r²SCAN ΔSCF on r²SCAN+rVV10 geometries gives a Hf atom (bonded to 4 I, and to 2 O of the surface) of intact adsorbed HfI4 on pristine ($\bar{1}$11) facet of m-HfO$_2$ (coverage 0.76 per nm²) (remark: its lab check passed, but had no case like this; less sure for a transition metal in a compound) a core-level Hf 4f7/2 binding-energy shift (relative to the substrate's own line) of 0.31 eV, an initial-state part of the Hf 4f7/2 shift (relative to the substrate's own line) of 0.73 eV and a final-state (screening) part of the Hf 4f7/2 shift (relative to the substrate's own line) of -0.42 eV.